Calculated properties

## low-density amorphous InGaZnO4 (5.24 g/cm³), Zn atom (neighbours O at 1.86 and 1.97 Å; H at 1.57 Å; nearest metal Ga at 2.99 Å; 1.57 Å from the defect) at an O vacancy holding one H (charge -1; as H on metal; the missing O was bonded to 1 In and 2 Zn; nearest metals In at 1.7 Å, Zn at 1.8 Å, Zn at 1.9 Å, Zn at 2.5 Å and Zn at 3.2 Å)
r²SCAN ΔSCF results
remark: not checked against measurements; a learned potential made the glass; metals trap two of the electrons, and in HSE06 such forms are almost never as stable as charge +1; without the cell's charged background, about 0.2 eV higher per unit of positive charge
core-level Zn 2p binding-energy shift (relative to its element's mean in the defect-free film): 0.57 eV